Calculations on zinc-blende MgS (gap: own, wavelength: 633, height: 127) with MPB, on r2SCAN+rVV10 yield a smallest centre-to-centre separation of a waveguide pair at λ = 633 nm of 1067 nm.
With MPB, on r2SCAN with the gap of HSE06, we obtain for Sr₃MgTa₂O₉ [#164] a smallest centre-to-centre separation of a waveguide pair at λ = 633 nm of 1135 nm.
With MPB, on r2SCAN with the gap of HSE06, we obtain for tetragonal perovskite NaTaO₃ a smallest centre-to-centre separation of a waveguide pair at λ = 633 nm of 1010 nm.
Calculations on Mg₂CdZn₂Se₅ [#44] with MPB, on r2SCAN+rVV10 with the gap of HSE06 yield a smallest centre-to-centre separation of a waveguide pair at λ = 633 nm of 768 nm.
With MPB, on r2SCAN with the gap of HSE06, we obtain for Sn₆SiO₈ [#186] a smallest centre-to-centre separation of a waveguide pair at λ = 633 nm of 776 nm.
Calculations on Y₅Si₃N₉ [#64] with MPB, on r2SCAN with the gap of HSE06 yield a smallest centre-to-centre separation of a waveguide pair at λ = 633 nm of 720 nm.
Calculations on MgCd2Se3 [Imm2] with MPB, on r2SCAN+rVV10 with the gap of HSE06 yield a smallest centre-to-centre separation of a waveguide pair at λ = 633 nm of 731 nm.
With MPB, on r2SCAN with the gap of HSE06, we obtain for double perovskite Ba₂LuTaO₆ a smallest centre-to-centre separation of a waveguide pair at λ = 633 nm of 1082 nm.
With MPB, on r2SCAN with the gap of HSE06, we obtain for ilmenite-type MgSnO₃ [#148] a smallest centre-to-centre separation of a waveguide pair at λ = 633 nm of 1364 nm.